Calculated properties

According to ωB97M-V//ωB97X-D3(BJ), the gas-phase dissociative electron attachment e⁻ + SiH2Ph → SiH2 + Ph⁻ (remark: not checked against measurements) has a thermochemical threshold energy at 0 K of 2.03 eV. At the r2SCAN + T-matrix and Boltzmann transport level, an antimony-for-carbon substitution in 4H-silicon carbide [P6_3mc, No. 186] (4H polytype, hexagonal (h) C site, charge +1, no free-carrier scattering, 1e20 defects/cm³, averaged over directions) (remark: this method missed its lab check on dopants that give free carriers) shows a lattice thermal conductivity at 300 K (with only the defect's mass change) of 156 W/(m K). According to r2SCAN+rVV10, wurtzite-type AlN with ytterbium substituted on 25% of the cation sites (stress-free, one quasi-random Al36Yb12N48 cell, uniform polarization reversal through the layered hexagonal structure) (remark: not checked against measurements) has a switching barrier of 203.9 meV per formula unit, an energy of the reversed state relative to the start, with the dopants left in place of 8.6 meV per formula unit and a spontaneous polarization (half the charge switched along c) of 113.9 μC/cm². According to rev-vdW-DF2, WOI adsorbed on Si-terminated t-WSi2(112) has a zero-point energy change on adsorption of 0.04 eV, a net Bader charge on the adsorbate of -0.88 e, a work function change on adsorption (one adsorbate per 1.24 nm²) of 0.24 eV and a highest harmonic wavenumber of the adsorbate of 582 cm-1. At the r2SCAN + T-matrix and Boltzmann transport level, interstitial hydrogen in ZB indium phosphide (charge -1, no free-carrier scattering, 1e20 defects/cm³) (remark: this method missed its lab check on dopants that give free carriers; the defect's scattering is probably a little low; rough, as an atom is too loosely held to be harmonic) shows a mean phonon-defect scattering rate from the force-constant change alone (0.5 THz) of 2.5 ns⁻¹, a mean phonon-defect scattering rate from the force-constant change alone (1 THz) of 100 ns⁻¹, a mean phonon-defect scattering rate from the force-constant change alone (1.5 THz) of 24 ns⁻¹, a mean phonon-defect scattering rate from the force-constant change alone (2 THz) of 48 ns⁻¹ and a mean phonon-defect scattering rate from the force-constant change alone (3 THz) of 30 ns⁻¹. According to HISS, Cl on O's site in amorphous InGaZnO4 (cooled at 3 K/ps) (mean over sites) (remark: a learned potential made the glass; not checked against measurements; some of its traps are shallow in r2SCAN, and may ionise in a larger cell) has a transition level below conduction band (+1/-1) of -0.52 eV. According to r2SCAN+rVV10, the otherwise clean (10-10) surface of β-Si3N4 at an adsorbed HF coverage of 0.8 nm⁻² (1.32 nm² cell) (remark: a rebuilt layer, which a real surface needn't reach; from a provisional projection) has a mean H-N ICOHP (added H bonded to 1 N) of -8.62 eV and a mean H-N bond order ICOBI (added H bonded to 1 N) of 0.81. According to r2SCAN+rVV10, CNMe adsorbed on hydroxylated α-Al2O3(0001), with 15.3 bridging OH per nm² (coverage 0.73 per nm², intact) has a net Bader charge on the adsorbate of 0.01 e and a vacuum level shift on adsorption of -0.03 eV. According to RPBE, Mo_5 cluster on the bare WC(0001) surface with W as the outermost layer (unreacted with the surface) (remark: the same calculation in r2SCAN+rVV10 missed its lab check) has an energy of the heaped or upright form less the flat-lying form of 1.03 eV. According to LAK on r2SCAN geometries, an In atom (bonded to 6 O; to 5 O without the defect; 2.58 Å from the defect) at interstitial H (charge +1; as a hydroxyl; nearest metals Zn at 2.4 Å, In at 2.6 Å, In at 2.6 Å, Ga at 2.9 Å and Ga at 3.0 Å) in amorphous InGaZnO_x (In/Ga/Zn molar ratio 1/2/1) (remark: such values missed their lab check, which had only other elements; a learned potential made the glass) has a quadrupole coupling C_Q of ¹¹⁵In of -189 MHz. According to r2SCAN-D4/SMD//B3LYP-D4 with no outer waters, the aqueous equilibrium [CrCl5(H2O)]²⁻ + Cl⁻ ⇌ [CrCl6]³⁻ + H2O (remark: the same calculation in ωB97M-V/SMD missed its lab check; the method's mean absolute error on like measurements is 8.8 log units) has a log10 of the binding constant at 25 °C of -4.6. According to a collision-limit estimate on ωB97M-V//PBE0-D3(BJ), the gas-phase reaction LaCl2(OSiMe3) → LaCl2 + OSiMe3 (remark: not checked against measurements) has a log10 of an upper bound on the high-pressure rate constant in s⁻¹ (200 °C) of -43.9, a log10 of an upper bound on the high-pressure rate constant in s⁻¹ (300 °C) of -32.9 and a log10 of an upper bound on the high-pressure rate constant in s⁻¹ (400 °C) of -25.1. According to HSE06 on r2SCAN+rVV10 geometries, wurtzite-type AlN with lutetium substituted on 33.3% of the cation sites ((0001) film at +2% biaxial strain, one quasi-random Al32Lu16N48 cell, uniform polarization reversal through the layered hexagonal structure) (remark: not checked against measurements) has a switching barrier of 219.1 meV per formula unit. At the PBEsol (partly with r2SCAN force constants) + T-matrix level, an indium-for-beryllium substitution in bromellite (beryllium oxide) (charge +1) (remark: not checked against measurements; the defect's scattering is probably a little low; a weak resonance can come from the cell's size; from a small supercell, whose images affect the defect strongly) shows a resonant phonon-scattering frequency of 3.5 THz. At the r2SCAN+rVV10 level, the reaction HfCp(NMe2)3 → C11H22HfN3* + H* (by C-H scission; HfCp(NMe2)3 = (cyclopentadienyl)tris(dimethylamido)hafnium) at a full inhibitor layer of benzotriazole (bound by benzotriazole → C6H4N3* + ½ H2; 4.7 per nm²), less one molecule per cell, on bare Cu(111) slab (1.48 nm² cell) (remark: not checked against measurements; a product has no bond to the surface, and might desorb; the inhibitors move aside, over an unknown barrier) shows a reaction energy (from the separated reactants to the adsorbed products) of -0.19 eV. At the r2SCAN+rVV10 level, an Al atom (bonded to H and 3 Cl) of intact adsorbed AlCl3 on H/Si0.5Ge0.5(100)-(2×1) with two H per dimer, one on each atom (coverage 0.82 per nm²) (remark: one random arrangement of the alloy) shows a bond length Al-H of 1.80 Å, a shortest bond length Al-Cl of 2.09 Å, a longest bond length Al-Cl of 2.11 Å and a height above the adsorbate-free surface's top heavy atom of 2.7 Å.